Mg2NbN3 [Cmc21, #36] / r²SCAN / clamped-ion permittivity ε_∞ computed with the r2SCAN functional 5.25
NaBiSe2 [R-3m, #166] / r²SCAN / clamped-ion permittivity ε_∞ computed with the r2SCAN functional 9.24